| compound | system | method | remark | result |
|---|---|---|---|---|
| gaseous CF3SH | name: trifluoromethanethiol | G0W0@ωB97X-D3(BJ)//ωB97X-D3(BJ) | not checked against measurements | binding energy of occupied level 9 counted down from the HOMO, degenerate levels counted once 20.7 eV; binding energy of occupied level 10 counted down from the HOMO, degenerate levels counted once 23.1 eV; binding energy of occupied level 11 counted down from the HOMO, degenerate levels counted once 25.3 eV; binding energy of occupied level 12 counted down from the HOMO, degenerate levels counted once 38.7 eV; binding energy of occupied level 13 counted down from the HOMO, degenerate levels counted once 41.3 eV |
| F-covered Si(100)-p(2×1) with all dimers doubly occupied (one F per dimer Si) | surface F atom (bonded to Si, and to Ta of the adsorbate; 0.2 Å above the adsorbate-free surface's top heavy atom) beside intact adsorbed Ta(NMe2)5, coverage 0.85 per nm² | r2SCAN+rVV10 | at best metastable, as a reacted form is lower | F-Si bond distance 1.93 angstrom; surface–adsorbate F–Ta bond length 2.26 angstrom |